According to DFT-r2SCAN, the point defect Vac_Pd⁰ in cubic BaPdGe (P2₁3) (Pd-rich) has a formation energy E_f of 2.1 eV.
According to DFT-r2SCAN, the point defect Vac_Ni⁰ in half-Heusler TiNiSb (Ni-rich) has a formation energy E_f of 0.5 eV.
According to DFT-r2SCAN, a neutral Ca vacancy in Ca3WO6 (P21/c) (site 2a at 0 0 0, Ca-rich) has a formation energy E_f of 9.3 eV.
According to r2SCAN+U, the point defect Va_V⁰ in orthorhombic KV(HPO₃)₂ (Cmc2₁) (V-rich) has a formation energy E_f of 7.5 eV.
According to DFT-r2SCAN, the point defect Vac_F⁰ in orthorhombic Ba₂Zn₂F₉ (Pnma) (Wyckoff position 4c at (0.19, 0.25, 0.73), F-rich limit) has a formation energy E_f of 0.8 eV.
At the DFT-r2SCAN level, a neutral P vacancy in chalcopyrite MgSiP2 (I-42d) (P-rich) shows a formation energy E_f of 3.3 eV.
At the DFT-r2SCAN level, the point defect Vac_O⁰ in monoclinic strontium metaniobate (P2₁/c) (Wyckoff position 4e at (0.25, 0.03, 0.65), O-rich limit) shows a formation energy E_f of 5.8 eV.
At the r2SCAN+U+rVV10 level, the point defect Vac_Rb⁰ in tetragonal Rb₃Mn₂Cl₇ (I4/mmm) (Wyckoff position 4e at (0, 0, 0.18), Rb-rich limit) shows a formation energy E_f of 5.1 eV.